{"formula": "clean 2×1-reconstructed Si(001) surface", "case": "gain peak (mostly the scissor of BH2 bonded to Si) in the infrared difference spectrum (after less before, reacting groups only, field normal to the surface, 20 cm-1 line width) of the step BH3(g) → BH2* + H* (at the two atoms of one dimer (bare Si and bare Si)), cell area 2.4 nm²", "xc": "r2SCAN+rVV10", "remark": "the product may have lower forms", "harmonic vibrational wavenumber ν̃ [cm⁻¹]": 1103}